Compound; Case; Functional; Bader charge on Ru in the ground state [e]; Bader charge on Ru in the core-hole state, including the charge of the hole [e]
pristine Ru(0001); "surface Ru atom (bonded to 9 Ru, and to Cl of the adsorbate; level with the adsorbate-free surface's top heavy atom; one of 2 alike) beside intact adsorbed HfCl4, adsorbate coverage of 0.99 per nm²"; r2SCAN on r2SCAN+rVV10 geometries; 0.07; -0.21